First-principles data

| Crystal | System | Functional | Bader charge of the reacting C atom at the transition state [e] | Bader charge of the reacting H atom at the transition state [e] |
|---|---|---|---|---|
| clean W(110) | reaction BuPO3H2 → C4H10O3P* + H* (by C-H scission; BuPO3H2 = butylphosphonic acid), 1.13 nm² surface unit cell | r2SCAN+rVV10 | -0.92 | -0.09 |